Calculated properties

crystal, case, theory, remark, result
(101)-oriented alpha-cristobalite SiO2 with 4.9 Q3 Si-OH surface sites per nm², "band of the rock of CH3 bonded to Si (the highest in wavenumber of 3 such; 3 modes per cell) at the reacting site before the step O-SiMe3* + SiH2(NEt2)2 → O-SiH2(NEt2)* + SiMe3(NEt2) (earlier: SiMe3(NMe2) binds at O-H and loses NMe2 as HNMe2), 1.6 nm² cell", GGA-PBEsol, "not checked against measurements; rough, from few k-points", "IIR per cell (in-plane, x + y) 380 km/mol"
(0001) face of beta-Si3N4 carrying 6.0 OH sites and 6.0 NH sites per nm², "band of the O-H stretch of hydrogen-bonded OH bonded to Si (the higher in wavenumber of 2 such; 2 modes per cell) at the reacting site after the step O-H* + Hf(NMe2)4 → O-Hf(NMe2)3* + HNMe2, 1.5 nm² cell", GGA-PBEsol, not checked against measurements; the product may have lower forms, out-of-plane IR intensity per cell 44 km/mol
H/Si(110) (H-capped everywhere but the reacting site), "band of the rock of CH3 bonded to Ga (mixed with the bend of SiH bonded to three Si; the 3rd highest in wavenumber of 3 such; one mode per cell) at the reacting site after the step Ga(CH3)3(g) → Ga(CH3)2* + CH3* (at two bonded surface atoms (bare Si and bare Si)), 1.3 nm² cell", rev-vdW-DF2, not checked against measurements; the product may have lower forms, out-of-plane IR intensity per cell 0.0 km/mol